ferroelectric orthorhombic ZrO2, point defect Se_O, Wyckoff 4a site with 3 Zr + 1 O neighbours, mean distance 2.23 Å, chemical potentials set to the elemental phases / r²SCAN with HSE06 band edges (remark: not checked against measurements) / formation energy with the Fermi level at midgap 6.51 eV / ground-state defect charge for E_F − E_V = E_g/2 0.00 e
rhombohedral GeTe, point defect Au_i, chemical potentials referenced to the elemental phases / rev-vdW-DF2 with HSE06 band edges (remark: a lower state may be missing; not checked against measurements) / formation energy with the Fermi level at midgap 1.49 eV / ground-state defect charge for E_F − E_V = E_g/2 1 e
anatase (TiO2), point defect Sn_Ti, chemical potentials referenced to the elemental phases / HSE06 hybrid DFT (remark: a hybrid suits this metal reservoir poorly; not checked against measurements) / formation energy with the Fermi level at midgap 5.06 eV / ground-state defect charge for E_F − E_V = E_g/2 0.00 e / formation energy (charge +2, Fermi level at VBM) 3.56 eV / formation energy (charge 0, Fermi level at VBM) 5.06 eV
alpha-As2Te3 [C2/m], Na on As's site, on the 4i site with 3 Te neighbours at a mean 2.66 Å, with the pure elements as reservoirs / r²SCAN+rVV10 with HSE06 band edges (remark: a lower state may be missing; not checked against measurements) / formation energy with the Fermi level at midgap -1.14 eV / ground-state defect charge for E_F − E_V = E_g/2 -2 e